Simulation summary

tetragonal BaNiGe in P4/nmm, tetragonal; PBEsol (remark: without LO-TO splitting); top zone-centre optical mode: 252 cm-1